First-principles data

crystal, functional, remark, result
MgF2(110) (P42/mnm) on a 4H SiC(10-10) substrate, r2SCAN+rVV10, -, work of separation 0.712 J/m²; shortest distance across 1.72 Å; interface dipole -0.757 eV
PdCoO2(01-12) (R-3m) on a Li(110) (Im-3m) substrate, r2SCAN+rVV10, -, work of separation 2.58 J/m²; shortest distance across 1.91 Å; contact potential 1.86 eV
Au(111)/V2C(110) interface, r2SCAN+rVV10, -, work of separation 3.08 J/m²; work of adhesion (at most twice the metal's surface energy) 2.45 J/m²; contact angle 0 degrees; spacing 1.80 Å
"Pm-3m SrZrO3(110) on I-42d CuInSe2(101), fit 2", r2SCAN+rVV10, -, work of separation 0.794 J/m²; shortest distance across 2.14 Å; interface dipole -1.58 eV
NaI(100) (Fm-3m) on a SnO2(100) (P42/mnm) substrate, r2SCAN+rVV10, -, work of separation 0.268 J/m²; shortest distance across 2.50 Å; interface dipole -0.306 eV
Fm-3m Ac(111) on R-3m KNdTe2(0001), r2SCAN+rVV10, this method failed a lab check: work of separation, work of separation 0.248 J/m²
Mg(0001) (P63/mmc) on a LaGa2(0001) (P6/mmm) substrate, r2SCAN+rVV10, -, work of separation 1.74 J/m²; shortest distance across 2.75 Å; contact potential -0.486 eV
"MgCl2(0001) (P-3m1) on a KHgF3(100) (Pm-3m) substrate, coincidence cell 2", r2SCAN+rVV10, -, work of separation 0.265 J/m²; shortest distance across 2.94 Å; interface dipole -0.545 eV